compound  space group  case  method  remark  result
fergusonite YNbO4  C2/c, No. 15  point defect Mo(Y), 1 out of 4  PBEsol  -  net spin moment of the cell 3 μB
LiNbO3-type ZnSnO3  R3c, No. 161  point defect Au(Sn), 1 out of 8  HSE06  -  net spin moment of the cell 1 μB; largest spin moment on one atom 0.507 μB
TiCoCu  P4/nmm, No. 129  point defect Zn(Cu), 1 out of 8  r2SCAN  doubtful  net spin moment of the cell 5.59 μB
Ag6SiSO8  I41/amd  Hf substituting for Ag (4-fold site), 1 in 12  HSE06  doubtful  net spin moment of the cell 0.000 μB; largest spin moment on one atom 0.000 μB
ordered CdS0.625Se0.125Te0.25  Pmm2, No. 25  point defect As(Te), 1 out of 4  PBEsol  doubtful  net spin moment of the cell 0.333 μB; largest spin moment on one atom 0.111 μB
RbCuC2  P42/mmc, No. 131  point defect B(C), 1 out of 16  vdW-DF2  -  net spin moment of the cell 1 μB; largest spin moment on one atom 0.436 μB
ordered AlP0.75As0.25  P-4m2, No. 115  point defect Si(Al) (next to 4 P), 1 out of 16  HSE06  doubtful  net spin moment of the cell 0.000 μB; largest spin moment on one atom 0.000 μB
Cs2NaFeBr6  I4/mmm  Ba substituting for Cs, 1 in 6  r²SCAN+rVV10  not the ground state  net spin moment of the cell 14 μB; largest spin moment on one atom 3.970 μB
ordered In0.5Ga0.5P0.75Sb0.25  P1, No. 1  point defect Zn(Ga) (site 2 of 2), 1 out of 8  HSE06  doubtful  net spin moment of the cell 0.000 μB; largest spin moment on one atom 0.000 μB
ZrSn3S6Se2  P3m1, No. 156  point defect P(S) (site 4 of 6), 1 out of 18  r²SCAN+rVV10  -  net spin moment of the cell 1 μB; largest spin moment on one atom 0.450 μB
PdCuF6  R-3, No. 148  point defect Ni(Cu), 1 out of 4  HSE06  -  net spin moment of the cell 5 μB; largest spin moment on one atom 1.799 μB
CsScS2  R-3m, No. 166  point defect Pb(Sc), 1 out of 7  TM  -  net spin moment of the cell 1 μB; largest spin moment on one atom 0.163 μB
hexagonal YGaO3  P63cm  P substituting for O (site 3 of 4), 1 in 18  r2SCAN  -  net spin moment of the cell 1 μB; largest spin moment on one atom 0.304 μB
Cs2KZrOF5  I4mm  neutral F vacancy (6-fold site), 30-atom cell  HSE06  doubtful  net spin moment of the cell 0.500 μB; largest spin moment on one atom 0.030 μB
chalcopyrite MgSiP2  -  point defect Co(Mg), 1 out of 16  SOGGA  -  net spin moment of the cell 3 μB; largest spin moment on one atom 2.049 μB
MgZn6O7  R3m  neutral Zn vacancy (site 3 of 6), 42-atom cell  PBE0  -  net spin moment of the cell 2 μB; largest spin moment on one atom 0.595 μB